First-principles data

Within PBEsol ΔSCF on r2SCAN+rVV10 geometries, a surface Ga atom (bonded to 4 N, and to Al of the adsorbate; 1.1 Å below the adsorbate-free surface's top heavy atom) beside reacted AlMe3 (split into CH3Al (on Ga and N) and 2 × CH3 (on Ga)) on pristine GaN (10-10) facet (coverage 1.01 × 10¹⁴ cm⁻²) (remark: its lab check passed, but had no case like this; its calibration, in a metal, may not carry over; other products may be lower) is found to have an E_B(Ga 2p3/2) (adsorbate-free surface E_vac = 0, calibrated to one experimental line) of 1121.69 eV.